Crystal, Space group, Case, Theory, Remark, ¹⁷⁷Hf isotropic hyperfine parameter a_iso [MHz], Dipolar ¹⁷⁷Hf hyperfine coupling constant T (A∥ = a_iso + 2T) [MHz]
tetragonal hafnium silicate (HfSiO4), "I41/amd, no. 141", "titanium replacing hafnium (Ti(Hf)), charge +1, spin 1/2, about C1 symmetry, nucleus: Hf with 8 O at 2.06 to 2.32 Å, 2.13 Å from the atom with the most spin", HSE06, the isotropic part lacks core polarization, -18.2, -0.63
HfO2, Pca21, "F on O's site next to Mg on Hf's site, charge 0, spin 1/2, on the O site with 3 Hf at a mean 2.10 Å, about C1 symmetry, nucleus: Hf with 7 O at 2.02 to 2.24 Å, 2.24 Å from the atom with the most spin", HSE06, this charge is never the stable one; the electron may be partly the host's own; the isotropic part lacks core polarization, -16.0, 0.33